First-principles data

wolfram (space group Pm-3n, No. 223), O diffusing interstitially
functional: PBEsol + harmonic transition-state theory on rescaled r²SCAN geometries and vibrations
remark: the same calculation in r2SCAN missed its lab check on diffusivities
log10 of the diffusion coefficient in m²/s at 100 °C: -23.0
log10 of the diffusion coefficient in m²/s at 400 °C: -15.6
log10 of the diffusion coefficient in m²/s at 800 °C: -12.2
Arrhenius activation energy E_a of diffusion at 400 °C: 1.23 eV
log₁₀ of the diffusivity prefactor in m²/s at 400 °C: -6.4

NiAl (space group Pm-3m), P migration by the interstitial mechanism
functional: r²SCAN + harmonic transition-state theory
remark: not checked against measurements; most of the impurity would be trapped at vacancies, so a measured diffusivity would be lower
log10 of the diffusion coefficient in m²/s at 100 °C: -9.5
log10 of the diffusion coefficient in m²/s at 400 °C: -8.6
log10 of the diffusion coefficient in m²/s at 800 °C: -8.2
Arrhenius activation energy E_a of diffusion at 400 °C: 0.15 eV
log₁₀ of the diffusivity prefactor in m²/s at 400 °C: -7.5